First-principles data

hafnium zirconium tantalum sulfide (HfZrTaS6), Br atom occupying a S lattice site (Br_S) (next to 1 Hf and 2 Zr) in a sheet, site fraction 1/18 by r²SCAN (remark: doubtful: the cells may differ in a second way, such as a distortion that only some of them made, so their differences needn't come from the stated change) → electronic density of states near the Fermi level (within about 0.4 eV) 0.356 states/eV per atom
CaLaAl2Si2 [C2/m] by HISS → computed energy band gap 0.0 eV
Ga3PAs2 [C2] by r²SCAN → cell parameter a 12.50 angstrom, b lattice parameter 5.589 angstrom, unit-cell edge length c 7.916 angstrom, mass density 4.938 g/cm³, mean nearest-neighbour distance 2.399 angstrom, conventional unit-cell parameter β 108.4 degrees
Ba4Mg5La intermetallic [P4/mmm], (110) surface, thickness t = 8.9 Å by r²SCAN → electronic density of states near the Fermi level (within about 0.2 eV) 1.185 states/eV per atom
Y3PdAl3Si2, (10-10) film, about 12 Å thick (on the ordered crystal's own axes), with La for the outermost Y by HISS → electronic density of states near the Fermi level (within about 0.2 eV) 0.176 states/eV per atom
Pd2AgCu3 intermetallic [P4/mmm] by r2SCAN+rVV10+SOC → heat of formation -0.1 eV atom⁻¹
Y3Sc7 intermetallic [C2/m], (100) surface, thickness t = 8.3 Å by GGA-PBEsol → WF 3.1 eV
La2BiO2 [I4/mmm], Mo substituting for Bi, 1 in 5 by r²SCAN → average of the 20 shortest interatomic distances from the doping site 3.851 angstrom, change in cell volume per atom 2.910 %